formula & system & theory & QTAIM atomic charge of P in the ground state [e] & P Bader charge variation ΔQ with respect to the perfect lattice [e] \\
\hline
InP (indium phosphide) & (Va$_{P}$ + C$_{P}$) complex, charge 0, atom: P with 4 In at 2.53 to 2.59 Å, 4.2 Å from the defect & r2SCAN & -0.82 & 0.00 \\